When Cu2MnHfS4 (Pm, #6) is calculated with r2SCAN+rVV10, the density is 5.72 g/cm³, the energy above competing phases is 13 meV/atom and the cohesive energy is 4.87 eV/atom.

We ran r2SCAN+rVV10 on ZnBeGe2N4 (Pc) and found that its density is 5.62 g/cm³, its energy above competing phases is 22 meV/atom and its cohesive energy is 4.70 eV/atom.

We ran r²SCAN on BiHg2F5 (P2_1/m, #11) and found that its density is 8.32 g/cm³ and its cohesive energy is 2.86 eV/atom.

We ran r2SCAN+rVV10 on Sr3As11P3 (P21) and found that its density is 4.55 g/cm³, its energy above competing phases is 39 meV/atom and its cohesive energy is 3.45 eV/atom.

We ran r²SCAN on Zn4TeI6 (F-43m) and found that its density is 4.30 g/cm³, its energy above competing phases is 12 meV/atom and its cohesive energy is 2.10 eV/atom.

When NaGa2Al2 (P-3m1, #164) is calculated with r²SCAN, the density is 3.18 g/cm³, the energy above competing phases is 232 meV/atom, the cohesive energy is 2.73 eV/atom and the states at Fermi level is 0.35 per eV per atom.

When scheelite-type lithium scandium tetrafluoride is calculated with r²SCAN, the density is 3.42 g/cm³, the energy above competing phases is -9 meV/atom and the cohesive energy is 5.42 eV/atom.

When Li2ZnSi2 (I41/amd) is calculated with r²SCAN, the density is 3.03 g/cm³, the cohesive energy is 2.99 eV/atom and the states at Fermi level is 0.057 per eV per atom.

When NaBaNiGe (Cmcm, #63) is calculated with r²SCAN, the density is 3.78 g/cm³, the energy above competing phases is 42 meV/atom, the cohesive energy is 3.28 eV/atom and the states at Fermi level is 0.48 per eV per atom.

We ran r2SCAN+rVV10 on antimony sesquioxide (P-3c1, #165) and found that its density is 4.40 g/cm³ and its cohesive energy is 4.13 eV/atom. Experiment gives Sb2O3 (phase not stated) a cohesive energy of 4.0547 eV per atom (0 K). Experiment gives Sb2O3 (valentinite, Pccn) a density of 5.8 g/cm³.

We ran r²SCAN on Ni4IrSnP (P4/mmm, #123) and found that its density is 10.68 g/cm³, its cohesive energy is 4.93 eV/atom and its states at Fermi level is 0.201 per eV per atom.

We ran r2SCAN+rVV10 on Sr3GeSe3S (R3m, #160) and found that its density is 4.37 g/cm³, its energy above competing phases is 37 meV/atom and its cohesive energy is 4.49 eV/atom.

We ran optB86b-vdW on CsAuHg (P-6m2, #187) and found that its density is 8.46 g/cm³, its energy above competing phases is 7 meV/atom and its states at Fermi level is 0.27 per eV per atom.

We ran GGA-PBEsol on Pd2TeSe (P-6m2) and found that its density is 8.94 g/cm³ and its states at Fermi level is 0.53 per eV per atom.

We ran GGA-PBE on Li2PbO2 (Fdd2, #43) and found that its density is 6.28 g/cm³, its energy above competing phases is 117 meV/atom and its cohesive energy is 3.91 eV/atom.

We ran r2SCAN+rVV10 on Rb2HfBr6 (P-3m1, #164) and found that its density is 4.70 g/cm³, its energy above competing phases is 17 meV/atom and its cohesive energy is 3.76 eV/atom.

When KAg3S2 (P-3m1, #164) is calculated with r²SCAN, the density is 4.30 g/cm³ and the cohesive energy is 3.04 eV/atom.

We ran GGA-PBEsol on LaCoGeH (P4/nmm, #129) and found that its density is 7.20 g/cm³ and its states at Fermi level is 0.58 per eV per atom.

We ran r²SCAN on Ta2MoH2 (C2/m) and found that its density is 13.49 g/cm³, its energy above competing phases is 37 meV/atom and its states at Fermi level is 0.25 per eV per atom.

We ran r²SCAN on Gd3B2N4 (Immm, #71) and found that its density is 8.19 g/cm³, its energy above competing phases is 4 meV/atom, its cohesive energy is 6.40 eV/atom and its states at Fermi level is 0.11 per eV per atom.

When Ba2RhGe (P4/nmm, #129) is calculated with r²SCAN, the density is 4.91 g/cm³, the cohesive energy is 3.92 eV/atom and the states at Fermi level is 0.44 per eV per atom.

We ran r²SCAN on CaMg2Au (Pnma) and found that its density is 5.02 g/cm³, its energy above competing phases is 5 meV/atom, its cohesive energy is 2.75 eV/atom and its states at Fermi level is 0.30 per eV per atom.

We ran r2SCAN+rVV10 on LiYS2 (R-3m, #166) and found that its density is 3.30 g/cm³, its energy above competing phases is -51 meV/atom and its cohesive energy is 5.17 eV/atom.

When α-beryllium monoxide is calculated with r²SCAN, the density is 3.03 g/cm³, the energy above competing phases is -2964 meV/atom and the cohesive energy is 6.30 eV/atom. Experimentally, it has a density of 3.025 g/cm³ (given as relative density) and a cohesive energy of 6.132 eV per atom.